Computed values

1. InGaZnO4 in P2/m, Zn on Ga's site next to interstitial H, with its cations ordered, in its lowest form at each charge: r2SCAN (remark: not checked against measurements) minimum principal component of the elastic dipole tensor for q = 0 (positive = expansive) 5.2 eV, middle principal value of the elastic dipole tensor P_ij at q = 0 (positive = expands the crystal) 5.7 eV, largest principal value of the elastic dipole tensor in charge state 0 (positive for lattice expansion) 8.9 eV
2. Cl-terminated Si(001)-(2×1), band of the Ge-Cl stretch of Cl bonded to Ge (one mode per cell) at the reacting site before the step H(g) + Cl* → HCl(g) (at a surface Ge atom next to Si), 2.4 nm² supercell: r2SCAN+rVV10 (remark: not checked against measurements; this method's intensities are noisy on Si and Ge, and weak ones by twofold or more) absolute IR intensity A per cell (E-field perpendicular to the surface) 8.2 km/mol
3. GeO2 in non-crystalline form, reaction Ge-O + HF → Ge-F + H-O of one molecule with one Ge-O bond, scissile bond of 1.77 Å chosen to give a low-energy product, attacked Ge center 4-fold coordinated by O, departing O 2-fold by Ge with a bond angle of 114°: PBE0-D3(BJ) on r2SCAN+rVV10 geometries (remark: barely checked against measurements; a learned potential made the glass; probably about 0.2 eV too low, to judge by coupled cluster on molecules) barrier height ΔE‡ relative to the infinitely separated molecule and glass 0.31 eV, barrier height from the molecule's lowest-energy configuration adjacent to the bond 0.47 eV
4. β-Si3N4, O at an interstitial site, total magnetization (μB): 1 for q = -1, 0 for q = -2: HSE06 + one-dimensional multiphonon theory (remark: one charge is never the lowest (negative U); the carrier changes its orbital on the way; one vibration describes it poorly; depends on where the coupling is taken; such values missed their lab check badly, and real capture can be far faster) electron capture cross-section σ_n at 300 K via direct multiphonon emission, defect charge q = -1 before capture 5e-23 cm², electron capture cross-section σ_n at 150 K via direct multiphonon emission, defect charge q = -1 before capture 3.1e-24 cm², electron capture cross-section σ_n at 450 K via direct multiphonon emission, defect charge q = -1 before capture 3.1e-22 cm², C_n (300 K, direct multiphonon capture, defect charge q = -1 before capture) 6.9e-16 cm³/s, E_a of the electron capture cross section around 300 K, defect initially in charge state -1 0.11 eV
5. Σ27 (115)[1-10] symmetric tilt grain boundary in bcc Mo: RPBE (remark: not checked against measurements) interfacial work of separation 3.86 J/m2
6. amorphous Ga-Zn oxide (Ga:Zn = 5:1), O atom (bonded to 2 Ga and 1 Zn; 3.06 Å from the defect) at interstitial H (charge -1; as H on metal; nearest metals Ga at 1.5 Å, Ga at 1.8 Å, Ga at 3.0 Å, Ga at 3.1 Å and Ga at 3.2 Å): HSE06 on r2SCAN geometries (remark: such values missed their lab check; a learned potential made the glass; usually not the lowest form at this charge) electric quadrupole coupling constant C_Q of the O-17 nucleus -4.93 MHz
7. clean Cu(111) surface, reaction TaCl5 → TaCl4* + Cl* at a full inhibitor layer of aniline (bound by aniline → C6H6N* + ½ H2; 5.4 per nm²), 10 Pa gas pressure, 1.48 nm² cell: transition-state theory on r2SCAN+rVV10 (remark: not checked against measurements; a surface atom is drawn up, over an unknown barrier; from a constrained structure, not a true saddle; its electronic state is in doubt; the final products' energy is unknown; with estimated vibrations) log10(r_net / s⁻¹) per site at 250 °C, competing reactions neglected -22.3, log10(r_net / s⁻¹) per site at 400 °C, competing reactions neglected -17.4, log10(r_net / s⁻¹) per site at 550 °C, competing reactions neglected -14.2
8. O vacancy in the vicinity of the a-Al2O3/a-HfO2 interface, within a-Al2O3, 3.1 Å beyond interface 2, first shell of 3 Al: r2SCAN (remark: one site in one model; a metastable level in HSE06; the defect moves or rebonds away from this site; not converged with the cell's size; a lower structure may be missing; the same calculation in HSE06 missed its lab check) thermodynamic transition level ε(+2/+1) relative to the valence band maximum of amorphous HfO2 3.46 eV
9. gaseous Al(CH3CH(CH2)CH3)2(N(CH3)2), 10 Pa in 100 Pa N2: unimolecular rate theory on CCSD(T)//PBE0-D3(BJ) (remark: the same calculation in ωB97M-V missed its lab check on main-group rates) log10 of the total unimolecular decomposition rate constant in s⁻¹ at 100 °C, one-step channels -7.0, log10 of the total unimolecular decomposition rate constant in s⁻¹ at 200 °C, one-step channels -2.7, log10 of the total unimolecular decomposition rate constant in s⁻¹ at 300 °C, one-step channels 0.1, log10 of the total unimolecular decomposition rate constant in s⁻¹ at 400 °C, one-step channels 2.1, temperature for a total one-step unimolecular decomposition rate of 0.01 s⁻¹ 220 °C
10. ion-pair process e⁻ + Rh(CO)(NO) → [Rh(NO)]⁻ + [CO]⁺ + e⁻ (gas phase): r2SCAN-D4//ωB97X-D3(BJ) (remark: not checked against measurements) thermochemical threshold E_th(0 K) 15.10 eV
11. clean α-Al2O3(0001) surface, C atom (bonded to 2 H and 2 C; one of 2 alike) of intact adsorbed Ru(EtCp)2, adsorption density 0.73 nm⁻²: r2SCAN ΔSCF on r2SCAN+rVV10 geometries (remark: not checked against measurements) core-level C 1s binding-energy shift (relative to C bonded to 2 H and 2 C in gaseous Ru(EtCp)2) -0.02 eV, initial-state part of the C 1s shift (relative to C bonded to 2 H and 2 C in gaseous Ru(EtCp)2) 0.84 eV, final-state (screening) part of the C 1s shift (relative to C bonded to 2 H and 2 C in gaseous Ru(EtCp)2) -0.86 eV
12. HfO2(-111) (monoclinic, hydroxylated, terminal OH 2.3/nm², bridging OH 2.3/nm²), reaction O-H* + SiMe3(NMe2) → O-SiMe3* + HNMe2 (SiMe3(NMe2) = (dimethylamino)trimethylsilane), 10 Pa gas pressure, 1.31 nm² cell: transition-state theory on optB88-vdW//r2SCAN+rVV10 (remark: r2SCAN+rVV10 missed its lab check on sticking probabilities; the adsorbed and transition states count from slightly different forms of the surface; the reference surface relaxed to a lower form) log10(r_net / s⁻¹) per site at 150 °C, competing reactions neglected 0.4, log10(r_net / s⁻¹) per site at 250 °C, competing reactions neglected -0.3, log10(r_net / s⁻¹) per site at 350 °C, competing reactions neglected -0.7, log10(r_net / s⁻¹) per site at 450 °C, competing reactions neglected -1.0
13. the gas-phase ion-pair formation e⁻ + PH2(OMe) → PH(OMe)⁺ + H⁻ + e⁻: CCSD(T)//ωB97X-D3(BJ) (remark: not checked against measurements) thermochemical threshold E_th(0 K) 10.41 eV
14. one Al atom on unsupported monolayer 1H-MoS2 with a 21.8° tilt boundary of pentagon-heptagon pairs, Mo-Mo bonded: HSE06+rVV10 on r2SCAN+rVV10 geometries (remark: not checked against measurements; the top is a crossing of two electronic states; a trap on the path costs more to leave; assumes that the spin changes freely; leaving the opening costs more; this method shows no barrier at that structure) through-sheet diffusion barrier from where the atom lands -0.04 eV
15. gaseous InH2(hmds), name: (bis(trimethylsilyl)amido)dihydridoindium: ωB97M-V//ωB97X-D3(BJ) ΔE_relax (cation, neutral geometry → cation geometry) -0.61 eV
16. Si_Hf–V_O pair at the 180° domain wall lying in the (010) plane of the polar o-phase (Pca2₁) of HfO2, wall: locally Pbca with tetragonal pattern reversed and polar layers in register, charge: 0, defect positions: (0, 0, 0) and (0.25, -0.25, 0.25) in nonpolar parent cell, site: O (CN 3), wall area per complex: 53 Å², wall motion: O crosses cation plane: LDA on r2SCAN+rVV10 geometries (remark: not checked against measurements) E_a for the wall step through the defect, easier direction 0.406 eV, migration barrier for the domain-wall step through the defect, harder direction 0.844 eV, overall energy barrier for the domain wall to pass the defect, easier direction 1.414 eV, highest overall energy barrier for domain-wall motion past the defect in the harder direction 1.468 eV, ΔE‡ for motion of the undefected domain wall, same area of wall 0.840 eV